Simulation summary

Task: estimate the r2SCAN+rVV10 result for a parallel bilayer of WSe2 with its upper layer shifted 5/12 of the cell's long diagonal from AbA AbA stacking (under a vertical pressure of 2 GPa, sites lettered from the bottom, anions in capitals, AbA BcB is at 1/3) (remark: not checked against measurements).
Answer: energy (enthalpy) relative to AbA BcB stacking 14.75 meV per unit cell, interlayer spacing between the facing atomic planes 3.114 Å and electrostatic potential step (vacuum above minus below) -48.3 mV

Task: estimate the r2SCAN+rVV10 result for a parallel bilayer of MoS2 with its upper layer shifted 1/6 of the cell's long diagonal from AbA AbA stacking (under a vertical pressure of 8 GPa, sites lettered from the bottom, anions in capitals, AbA BcB is at 1/3) (remark: not checked against measurements).
Answer: energy (enthalpy) relative to AbA BcB stacking 182.31 meV per unit cell, interlayer spacing between the facing atomic planes 2.905 Å and electrostatic potential step (vacuum above minus below) -29.9 mV

Q: What does HSE06-D3(BJ) on r2SCAN+rVV10 geometries give for a parallel bilayer of H-MoTe2 in AbA AbA stacking (at 2 GPa vertical pressure, sites listed from the bottom up, capitals for anions) (remark: not checked against measurements; sensitive to the layer spacing, which this method didn't relax)?
A: The energy (enthalpy) relative to AbA BcB stacking is 287.11 meV per unit cell.

Task: estimate the optB86b-vdW result for AA-stacked bilayer WS2 (parallel, AbA AbA) (at 2 GPa vertical pressure, sites listed from the bottom up, capitals for anions) (remark: not checked against measurements; sensitive to the choice of valence shells).
Answer: energy (enthalpy) relative to AbA BcB stacking 127.38 meV per unit cell and interlayer spacing between the facing atomic planes 3.425 Å

Task: estimate the DFT (LDA) result for parallel-stacked bilayer MoSe2 at the midpoint of the sliding path from AbA BcB to AbA CaC (at 4 GPa vertical pressure, sites listed from the bottom up, capitals for anions) (remark: not checked against measurements).
Answer: energy (enthalpy) relative to AbA BcB stacking 49.71 meV per unit cell and interlayer spacing between the facing atomic planes 2.850 Å